Relaxed structures from a DFT study of the Ga vacancy at the As core of the Frank partial of vacancy type in GaAs (F-43m)

They can include metastable forms and reference structures, such as a clean host or a free molecule. Learned potentials proposed many of the starting structures, and made any amorphous part.

The defect in the dipole's cell (As308Ga307, charge +1), relaxed in r2SCAN:
615
Lattice="21.3215 -21.2769 -1.8854 20.0624 21.2769 1.9412 0 0 16.0337" pbc="T T T"
Ga 26.282 -11.035 0.036
As 26.29 -8.578 0.035
Ga 28.538 -7.615 0.013
As 33.071 -7.468 0.037
Ga 7.882 -6.614 0.047
As 21.716 -5.306 0.047
As 28.514 -5.206 0.024
As 14.862 -4.953 0.047
Ga 24.017 -4.54 0.039
As 7.944 -4.131 0.037
Ga 30.56 -3.885 0.038
Ga 10.317 -3.59 -0.015
Ga 3.351 -2.951 0.04
As 24.114 -2.106 0.036
Ga 29.555 -1.698 0.038
Ga 26.379 -1.221 0.024
Ga 12.773 -0.951 -0.006
As 19.099 -18.341 0.097
Ga 21.483 -17.576 0.102
As 21.575 -15.113 0.079
Ga 23.93 -14.332 0.07
Ga 16.942 -14.097 0.081
As 23.963 -11.869 0.055
As 16.999 -11.63 0.071
Ga 19.344 -10.945 0.066
Ga 12.431 -10.396 0.081
As 19.38 -8.493 0.059
As 12.449 -7.936 0.093
Ga 21.703 -7.752 0.051
Ga 14.819 -7.391 0.057
Ga 35.274 -6.271 0.056
Ga 17.211 -4.34 0.054
As 35.281 -3.743 0.054
Ga 37.638 -2.855 0.061
As 17.279 -1.918 0.076
Ga 19.595 -1.179 0.056
As 3.492 -0.466 0.056
As 37.708 -0.357 0.055
Ga 9.452 7.572 1.804
As 14.099 7.582 1.906
As 9.526 10.028 1.882
Ga 11.685 11.321 1.92
As 27.468 -11.782 2.049
Ga 29.684 -10.626 2.026
As 29.761 -8.164 2.036
Ga 25.152 -7.763 2.042
Ga 31.896 -6.794 2.046
As 25.156 -5.312 2.041
Ga 27.416 -4.385 2.028
As 31.893 -4.283 2.043
Ga 13.749 -4.069 2.035
As 4.509 -3.826 2.039
Ga 6.897 -3.147 2.042
As 27.737 -1.955 2.032
Ga 23.011 -1.245 2.045
Ga 16.118 -1.051 2.039
As 7.163 -0.633 2.05
As 34.066 -0.309 2.045
Ga 4.797 0.33 2.037
Ga 31.877 0.996 2.033
As 23.003 1.182 2.047
As 16.223 1.361 2.029
Ga 25.31 1.96 2.035
Ga 18.527 2.109 2.023
As 4.956 2.829 2.028
As 32.155 3.481 2.025
Ga 34.539 4.034 2.028
As 25.306 4.367 2.026
Ga 27.651 4.936 2.023
Ga 20.843 5.314 2.029
As 7.343 6.192 1.956
As 34.648 6.523 2.017
As 27.726 7.371 2.009
As 20.847 7.748 1.998
Ga 30.104 7.873 2.012
Ga 23.164 8.491 2
Ga 16.33 8.556 1.968
As 30.125 10.333 2.004
As 23.193 10.935 1.988
As 16.305 11 1.953
Ga 25.535 11.622 1.994
Ga 18.609 11.854 1.969
As 25.576 14.074 1.985
As 18.635 14.312 1.96
Ga 20.975 15.102 1.972
As 21.043 17.563 1.966
As 22.67 -18.403 2.112
Ga 17.932 -17.489 2.1
As 25.108 -15.142 2.078
As 18.057 -15.008 2.085
Ga 20.417 -14.273 2.084
Ga 27.447 -14.281 2.053
As 20.476 -11.809 2.07
As 13.546 -11.327 2.075
Ga 22.812 -11.041 2.061
Ga 15.898 -10.711 2.075
As 22.842 -8.583 2.054
As 15.925 -8.258 2.072
Ga 18.273 -7.619 2.065
As 8.967 -7.544 2.06
Ga 11.318 -6.946 2.068
As 18.303 -5.18 2.066
Ga 20.619 -4.452 2.054
As 11.344 -4.449 2.084
Ga 34.057 -2.941 2.052
As 20.703 -2.015 2.058
As 13.724 -1.637 2.119
Ga 38.946 0.455 2.058
Ga 7.36 3.62 2.059
As 18.552 4.526 2.063
Ga 13.938 5.187 2.184
As 11.524 4.731 2.619
As 12.614 1.553 3.111
As 10.836 6.897 3.677
Ga 12.911 8.248 3.898
As 12.901 10.683 3.921
As 15.15 14.237 3.947
As 26.282 -8.576 4.05
As 12.449 -7.921 4.048
Ga 28.516 -7.582 4.032
As 33.081 -7.487 4.044
As 28.503 -5.184 4.039
Ga 24.019 -4.542 4.048
Ga 30.561 -3.884 4.045
Ga 3.353 -2.953 4.037
As 17.242 -1.876 4.05
Ga 29.555 -1.698 4.023
Ga 19.565 -1.161 4.044
Ga 26.38 -1.227 4.046
As 3.495 -0.469 4.016
Ga 1.154 0.4 4.006
As 30.538 0.503 4.042
Ga 35.357 0.513 4.042
As 26.406 1.154 4.048
Ga 21.848 2.025 4.035
Ga 14.843 2.097 3.97
As 35.613 3.048 4.037
Ga 3.735 3.658 4.013
As 28.737 4.125 4.046
As 21.917 4.457 4.041
Ga 31.125 4.486 4.042
Ga 24.226 5.2 4.045
As 31.21 6.946 4.022
Ga 33.573 7.487 4.024
As 24.273 7.63 4.005
As 17.432 7.766 3.995
Ga 26.614 8.288 3.992
Ga 19.73 8.582 4.004
As 26.646 10.724 3.992
As 19.747 11.03 3.981
Ga 29.02 11.267 4.004
Ga 15.133 11.759 3.956
Ga 22.074 11.8 3.989
As 22.122 14.257 3.978
Ga 24.475 14.978 3.99
Ga 17.466 15.124 3.961
As 17.502 17.594 3.953
Ga 19.869 18.399 3.964
As 19.965 20.877 3.957
As 19.101 -18.343 4.108
Ga 21.485 -17.58 4.116
As 21.574 -15.116 4.092
Ga 23.928 -14.337 4.085
Ga 16.94 -14.102 4.086
As 23.957 -11.872 4.068
As 16.999 -11.635 4.076
Ga 26.271 -11.035 4.054
Ga 19.345 -10.946 4.074
Ga 12.436 -10.38 4.063
As 19.382 -8.494 4.067
Ga 21.705 -7.752 4.059
Ga 14.81 -7.347 4.071
Ga 7.86 -6.618 4.065
Ga 35.277 -6.275 4.061
As 21.718 -5.306 4.057
As 14.837 -4.899 4.071
Ga 17.189 -4.302 4.058
As 7.905 -4.142 4.07
As 35.282 -3.745 4.053
Ga 37.638 -2.854 4.068
As 24.114 -2.108 4.051
As 37.707 -0.356 4.06
As 19.537 1.268 4.066
As 8.546 2.628 4.082
As 15.158 4.474 4.117
Ga 17.417 5.334 4.059
Ga 10.27 -3.607 4.188
Ga 12.64 -0.583 4.165
Ga 8.222 0.139 4.179
Ga 11.044 3.006 4.307
As 10.327 -1.187 4.837
Ga 28.619 1.834 4.802
Ga 9.552 7.322 5.808
As 9.597 9.87 5.842
As 7.338 6.152 5.917
As 13.989 7.511 5.95
Ga 11.693 11.29 5.926
As 27.485 -11.799 6.045
Ga 29.715 -10.667 5.966
As 29.774 -8.191 6.009
Ga 31.899 -6.799 6.043
Ga 27.416 -4.378 6.047
As 31.896 -4.284 6.049
As 4.467 -3.843 6.05
As 27.755 -1.95 6.046
Ga 22.978 -1.252 6.048
Ga 4.651 0.348 6.05
Ga 31.936 0.874 6.044
As 22.935 1.174 6.037
Ga 25.219 1.919 6.033
As 4.939 2.828 6.017
As 32.152 3.417 6.034
Ga 7.359 3.609 6.041
Ga 34.524 4.025 6.039
As 25.343 4.348 6.031
Ga 27.674 5.069 6.028
Ga 20.808 5.298 6.045
As 34.646 6.515 6.03
As 27.71 7.467 6.016
As 20.857 7.738 6.003
Ga 30.106 7.894 6.019
Ga 16.244 8.509 5.989
Ga 23.17 8.488 6.007
As 30.132 10.35 6.011
As 23.19 10.929 5.995
As 16.283 10.972 5.968
Ga 25.534 11.596 6.002
Ga 18.591 11.841 5.981
As 25.565 14.05 5.996
As 18.628 14.304 5.969
Ga 20.969 15.098 5.978
As 21.043 17.561 5.969
As 22.683 -18.402 6.126
Ga 17.929 -17.488 6.108
As 25.128 -15.143 6.086
As 18.054 -15.007 6.093
Ga 20.413 -14.273 6.092
Ga 27.484 -14.304 6.061
As 20.474 -11.808 6.079
As 13.534 -11.305 6.08
Ga 22.808 -11.038 6.071
Ga 15.894 -10.716 6.075
As 22.841 -8.581 6.063
As 15.921 -8.266 6.064
Ga 25.15 -7.758 6.054
As 8.971 -7.561 6.066
Ga 18.266 -7.614 6.066
Ga 11.354 -7.077 6.08
As 25.157 -5.308 6.052
As 18.289 -5.176 6.06
As 11.405 -4.646 6.087
Ga 20.606 -4.453 6.056
Ga 13.732 -3.976 6.074
Ga 6.831 -3.154 6.074
Ga 34.074 -2.96 6.059
As 20.664 -2.018 6.056
As 13.833 -1.528 6.098
Ga 16.186 -1.008 6.073
As 6.907 -0.626 6.11
As 34.126 -0.341 6.054
Ga 38.955 0.452 6.067
As 16.017 1.389 6.062
Ga 18.357 2.116 6.052
As 18.506 4.537 6.077
Ga 13.887 5.065 6.105
As 12.088 3.434 6.446
Ga 28.616 1.836 7.273
As 10.37 -1.169 7.356
As 10.697 6.864 7.871
Ga 12.827 8.195 7.949
As 12.876 10.654 7.945
Ga 28.541 -7.616 8.029
As 28.517 -5.207 8.04
As 14.842 -4.938 8.047
Ga 10.272 -3.601 7.99
As 24.111 -2.104 8.046
Ga 26.375 -1.221 8.036
Ga 8.322 0.225 7.984
Ga 1.152 0.402 8.048
As 30.533 0.504 8.041
As 26.4 1.159 8.026
As 19.554 1.266 8.025
Ga 21.857 2.022 8.043
As 35.613 3.045 8.044
Ga 3.758 3.659 8.02
As 28.736 4.13 8.015
As 21.921 4.455 8.041
Ga 31.125 4.487 8.022
Ga 24.227 5.197 8.017
As 31.209 6.948 8.022
Ga 33.569 7.503 8.027
As 24.269 7.627 8.017
As 17.447 7.781 7.989
Ga 26.61 8.281 8.037
Ga 19.741 8.587 7.997
As 26.638 10.715 8.017
As 19.75 11.033 7.987
Ga 29.009 11.258 8.014
Ga 15.111 11.75 7.964
Ga 22.074 11.797 7.996
As 15.143 14.236 7.958
As 22.111 14.251 7.987
Ga 24.459 14.965 7.994
Ga 17.463 15.125 7.97
As 17.504 17.597 7.962
Ga 19.877 18.403 7.972
As 19.99 20.881 7.967
As 19.099 -18.342 8.114
Ga 21.483 -17.576 8.119
As 21.576 -15.113 8.095
Ga 23.931 -14.332 8.085
Ga 16.941 -14.096 8.094
As 23.965 -11.87 8.071
As 16.998 -11.629 8.081
Ga 26.284 -11.035 8.052
Ga 19.343 -10.941 8.08
Ga 12.428 -10.393 8.097
As 26.292 -8.579 8.052
As 19.378 -8.489 8.07
As 12.443 -7.935 8.107
Ga 21.701 -7.75 8.065
As 33.074 -7.47 8.059
Ga 14.81 -7.373 8.062
Ga 7.863 -6.63 8.066
Ga 35.276 -6.272 8.076
As 21.713 -5.304 8.058
Ga 24.014 -4.538 8.053
Ga 17.19 -4.317 8.066
As 7.912 -4.16 8.056
Ga 30.563 -3.887 8.053
As 35.283 -3.743 8.073
Ga 3.35 -2.95 8.057
Ga 37.639 -2.855 8.079
As 17.243 -1.898 8.081
Ga 29.556 -1.7 8.054
Ga 19.559 -1.164 8.069
Ga 12.699 -0.568 8.082
As 3.488 -0.466 8.077
As 37.709 -0.358 8.074
Ga 35.358 0.511 8.067
As 8.573 2.834 8.07
As 15.114 4.52 8.139
Ga 17.386 5.355 8.087
Ga 14.958 2.117 8.201
Ga 10.713 4.368 8.212
As 12.6 1.766 8.852
Ga 9.46 7.577 9.822
As 9.528 10.03 9.905
Ga 11.69 11.318 9.944
Ga 29.682 -10.623 10.044
Ga 27.415 -4.384 10.042
As 27.736 -1.954 10.043
Ga 31.876 0.996 10.049
As 22.998 1.184 10.042
Ga 25.306 1.96 10.041
As 4.962 2.827 10.044
As 32.155 3.481 10.041
Ga 34.539 4.035 10.044
As 25.303 4.366 10.04
Ga 27.649 4.936 10.039
Ga 20.829 5.309 10.046
As 7.349 6.193 9.971
As 34.648 6.524 10.033
As 27.724 7.369 10.025
As 14.089 7.645 9.954
As 20.845 7.746 10.014
Ga 30.103 7.873 10.028
Ga 23.161 8.486 10.018
Ga 16.333 8.579 9.987
As 30.123 10.332 10.02
As 23.187 10.929 10.004
As 16.307 11.02 9.975
Ga 25.527 11.612 10.011
Ga 18.612 11.865 9.987
As 25.561 14.06 10.001
As 18.637 14.32 9.978
Ga 20.976 15.106 9.989
As 21.043 17.566 9.983
As 22.671 -18.404 10.129
Ga 17.931 -17.487 10.116
As 25.107 -15.142 10.094
As 18.056 -15.007 10.1
Ga 20.416 -14.272 10.098
Ga 27.445 -14.282 10.064
As 20.475 -11.808 10.084
As 27.467 -11.782 10.065
As 13.545 -11.327 10.09
Ga 22.811 -11.04 10.075
Ga 15.898 -10.713 10.084
As 22.84 -8.582 10.067
As 15.925 -8.262 10.072
As 29.76 -8.162 10.056
Ga 25.151 -7.762 10.057
As 8.958 -7.556 10.076
Ga 18.271 -7.616 10.076
Ga 11.307 -6.954 10.084
Ga 31.896 -6.793 10.064
As 25.155 -5.311 10.054
As 18.3 -5.177 10.068
As 11.322 -4.466 10.09
Ga 20.616 -4.451 10.063
As 31.893 -4.282 10.06
Ga 13.728 -4.103 10.055
As 4.505 -3.828 10.058
Ga 6.892 -3.154 10.059
Ga 34.057 -2.941 10.069
As 20.701 -2.014 10.055
As 13.707 -1.707 10.056
Ga 23.008 -1.243 10.054
Ga 16.086 -1.072 10.075
As 7.17 -0.64 10.06
As 34.065 -0.308 10.062
Ga 4.806 0.327 10.054
Ga 38.947 0.454 10.077
As 16.26 1.317 10.09
Ga 18.527 2.099 10.059
Ga 7.366 3.621 10.056
As 18.539 4.525 10.064
Ga 13.978 5.254 10.162
As 11.555 4.747 10.617
As 12.736 1.514 11.405
As 10.836 6.892 11.702
Ga 12.899 8.255 11.946
Ga 28.512 -7.579 12.049
Ga 29.553 -1.695 12.038
As 3.502 -0.471 12.035
Ga 1.159 0.4 12.026
Ga 15.029 2.121 12.012
Ga 3.737 3.658 12.025
As 31.209 6.945 12.038
Ga 33.573 7.488 12.04
As 24.273 7.629 12.022
As 17.437 7.775 12.011
Ga 26.613 8.285 12.009
Ga 19.735 8.587 12.019
As 12.896 10.689 11.959
As 26.642 10.719 12.009
As 19.748 11.033 11.998
Ga 29.015 11.259 12.021
Ga 15.131 11.758 11.981
Ga 22.074 11.8 12.006
As 15.15 14.237 11.97
As 22.119 14.256 11.996
Ga 24.472 14.975 12.006
Ga 17.466 15.124 11.981
As 17.503 17.594 11.973
Ga 19.87 18.399 11.983
As 19.966 20.877 11.978
As 19.101 -18.342 12.125
Ga 21.485 -17.579 12.132
As 21.572 -15.115 12.107
Ga 23.926 -14.336 12.1
Ga 16.94 -14.102 12.102
As 23.955 -11.871 12.084
As 16.998 -11.634 12.09
Ga 26.268 -11.034 12.069
Ga 19.344 -10.946 12.088
Ga 12.435 -10.384 12.08
As 26.28 -8.575 12.066
As 19.381 -8.495 12.079
As 12.449 -7.926 12.064
Ga 21.705 -7.752 12.073
As 33.076 -7.48 12.067
Ga 14.819 -7.384 12.084
Ga 7.86 -6.624 12.081
Ga 35.276 -6.273 12.082
As 21.718 -5.306 12.067
As 28.5 -5.182 12.055
As 14.858 -4.949 12.061
Ga 24.02 -4.541 12.061
Ga 17.205 -4.323 12.078
As 7.904 -4.147 12.088
Ga 30.558 -3.882 12.06
As 35.281 -3.744 12.072
Ga 3.353 -2.955 12.055
Ga 37.637 -2.854 12.087
As 24.115 -2.107 12.061
As 17.272 -1.9 12.052
Ga 19.589 -1.171 12.054
Ga 26.381 -1.226 12.059
Ga 12.695 -0.774 12.1
As 37.706 -0.356 12.078
As 30.537 0.504 12.058
Ga 35.357 0.515 12.059
As 26.405 1.155 12.057
As 19.594 1.258 12.071
Ga 21.889 2.024 12.05
As 8.556 2.635 12.092
As 35.613 3.049 12.053
As 28.737 4.126 12.062
As 15.165 4.502 12.123
As 21.921 4.457 12.054
Ga 31.125 4.486 12.058
Ga 24.228 5.2 12.061
Ga 17.43 5.346 12.064
Ga 10.272 -3.629 12.201
Ga 8.242 0.142 12.18
Ga 11.034 3.09 12.352
As 10.361 -1.199 12.84
Ga 28.617 1.835 12.817
Ga 9.542 7.325 13.82
As 7.331 6.155 13.933
As 9.592 9.872 13.863
Ga 29.708 -10.664 13.983
As 29.771 -8.188 14.026
As 13.93 -1.624 14.034
As 4.94 2.829 14.032
As 25.347 4.348 14.047
Ga 27.676 5.07 14.045
As 34.646 6.516 14.047
As 13.987 7.463 13.985
As 27.711 7.468 14.033
As 20.862 7.742 14.019
Ga 30.107 7.892 14.036
Ga 16.238 8.486 14.007
Ga 23.175 8.491 14.025
As 30.132 10.346 14.028
As 23.19 10.93 14.012
As 16.279 10.954 13.99
Ga 11.684 11.299 13.954
Ga 25.535 11.595 14.019
Ga 18.587 11.831 14
As 25.564 14.049 14.013
As 18.626 14.296 13.988
Ga 20.967 15.094 13.997
As 21.043 17.558 13.989
As 22.683 -18.402 14.141
Ga 17.929 -17.487 14.124
As 25.125 -15.142 14.102
As 18.054 -15.006 14.11
Ga 20.413 -14.272 14.108
Ga 27.479 -14.303 14.079
As 20.472 -11.807 14.095
As 27.48 -11.799 14.061
As 13.536 -11.307 14.097
Ga 22.807 -11.038 14.088
Ga 15.897 -10.726 14.096
As 22.839 -8.579 14.08
As 15.926 -8.279 14.087
Ga 25.148 -7.757 14.07
As 8.977 -7.559 14.082
Ga 18.272 -7.628 14.085
Ga 11.361 -7.083 14.098
Ga 31.893 -6.789 14.061
As 25.154 -5.307 14.068
As 18.302 -5.192 14.079
As 11.423 -4.647 14.104
Ga 20.617 -4.461 14.074
Ga 27.413 -4.376 14.064
As 31.891 -4.276 14.066
Ga 13.778 -4.078 14.072
As 4.473 -3.842 14.069
Ga 6.84 -3.153 14.089
Ga 34.072 -2.956 14.076
As 20.681 -2.026 14.069
As 27.754 -1.948 14.063
Ga 22.993 -1.256 14.065
Ga 16.27 -1.044 14.092
As 6.938 -0.62 14.123
As 34.126 -0.339 14.071
Ga 4.664 0.348 14.066
Ga 38.954 0.453 14.083
Ga 31.936 0.875 14.06
As 22.956 1.171 14.059
As 16.18 1.38 14.09
Ga 25.235 1.919 14.053
Ga 18.509 2.13 14.077
As 32.152 3.417 14.05
Ga 7.357 3.613 14.052
Ga 34.524 4.025 14.056
As 18.525 4.543 14.084
Ga 13.851 4.999 14.105
Ga 20.828 5.306 14.063
As 12.124 3.318 14.515
Ga 28.618 1.836 15.291
As 10.405 -1.097 15.371
As 10.685 6.854 15.88
Ga 8.286 0.286 16.022
Ga 3.757 3.66 16.037
As 28.737 4.131 16.032
Ga 31.125 4.487 16.039
Ga 24.237 5.2 16.035
As 31.209 6.947 16.039
Ga 33.57 7.501 16.045
As 24.273 7.63 16.035
As 17.421 7.717 16.006
Ga 12.821 8.18 15.964
Ga 19.724 8.554 16.014
As 12.874 10.641 15.962
As 26.641 10.718 16.034
As 19.739 11.008 16.004
Ga 29.013 11.258 16.032
Ga 15.109 11.742 15.981
Ga 22.067 11.785 16.013
As 15.142 14.23 15.975
As 22.109 14.243 16.005
Ga 24.46 14.963 16.011
Ga 17.462 15.121 15.987
As 17.503 17.594 15.979
Ga 19.875 18.402 15.99
As 19.989 20.88 15.983
Ga 1.153 0.402 16.061
As 30.535 0.504 16.058
Ga 35.358 0.513 16.084
As 26.404 1.159 16.051
As 19.605 1.252 16.065
As 14.82 1.918 16.103
Ga 21.899 2.022 16.073
As 8.57 2.861 16.092
As 35.613 3.046 16.06
As 21.933 4.456 16.06
Ga 17.388 5.272 16.112
Ga 26.613 8.284 16.055
Ga 10.742 4.375 16.229
As 15.07 4.378 16.167
